DFT results

We ran PBEsol ΔSCF on r2SCAN+rVV10 geometries on a surface Zr atom (bonded to 6 O, and to Si of the adsorbate; 0.9 Å below the adsorbate-free surface's top heavy atom) beside reacted Si2H6 (split into SiH3 (on O) and SiH3 (on Zr)) on clean m-ZrO2(-111) (at a coverage of 0.75/nm²) (remark: its lab check passed, but had no case like this; other products may be lower; less sure for a transition metal in a compound) and found that its Zr 3d5/2 chemical shift referenced to the substrate's own Zr 3d5/2 line is -0.36 eV.